Computed values

Q: What does r²SCAN give for AlCo6P4 in P-6m2?
A: The density is 6.939 g/cm³, the mean distance to the nearest neighbour is 2.242 Å, the lattice constant a is 6.560 Å, the lattice constant c is 3.239 Å and the mean distance from the Al site to its 12 nearest neighbours is 2.691 Å.

Q: What does PET-OMat-S (machine-learned potential) give for Co2PtNiSi4 in Pm?
A: The shear modulus (Hill average) is 80.55 GPa, the Young's modulus (Hill average) is 210.1 GPa, the Poisson's ratio (Hill average) is 0.304, the longitudinal speed of sound in a polycrystal is 6.035 km/s, the transverse speed of sound in a polycrystal is 3.200 km/s and the elastic Debye temperature is 455.5 K.

Q: What does MS2 give for SnSi2 in P6/mmm (remark: doubtful: it includes the strain energy of another functional's geometry)?
A: The energy relative to the P3m1 structure is 361.3 meV/atom.

Q: What does MEAM (force field) give for NiCu3 in R-3m (+0.5% biaxial strain in the (0001) plane)?
A: The volume is 11.6 Å³/atom.